DFT results

## hafnium titanium telluride Hf2TiTe6 in P-31m
rev-vdW-DF2 results
density of states within about 0.4 eV of the Fermi level: 0.455 states/eV per atom
energy of mixing from TiTe2 and HfTe2 in the P-3m1 structure: 8.931 meV/atom

## YInGaN3 in P21
HSE06 results
shortest distance between two atoms: 1.945 Å

## intermetallic CaY2Ru, thin (110)-oriented layer, thickness ≈ 10 Å, indices referred to the ordered cell
LDA results
work function: 3.29 eV

## intermetallic La2Pd6Al(0001) in R-3m, film thickness 5.8 Å
r²SCAN results
mean distance to the nearest neighbour: 2.581 Å
distance between the film's outermost nuclei: 3.473 Å
shortest distance between two atoms: 2.460 Å

## corundum-type V2O3 in R-3c, Cl substituting for O, 1 in 24
r²SCAN results
remark: doubtful
largest spin moment on one atom: 1.632 μB

## Cs2MgCdP2 in P-4m2, neutral P vacancy, 24-atom cell, from the pure elements
r²SCAN results
formation energy: 3.04 eV

## Zr2AlN in C2/m
HSEsol results
volume: 16.0 Å³ per atom

## KMg2Cd2As3 in R-3m, (11-20) surface, 11.0 Å film
SOGGA results
remark: doubtful: it includes the strain energy of another functional's geometry
surface energy: 0.53 J/m²

## intermetallic Pd2AuZn6 in P-62m
r²SCAN results
lattice constant a: 7.402 Å
lattice constant c: 2.792 Å

## Ta2Pd9Au in P4/mmm, neutral Pd vacancy (site 4 of 4), 24-atom cell, from the pure elements
r²SCAN results
formation energy: 1.98 eV

## cadmium oxide(111) in Pm-3n, film thickness 5.4 Å
LDA results
ionization potential: 6.08 eV

## barium lanthanum aluminum oxide BaLaAl2O6 in Fm-3m, scandium at the lanthanum position (ScLa), sublattice concentration 1/4
TM results
remark: doubtful: it includes the strain energy of another functional's geometry
substitution energy: 2.31 eV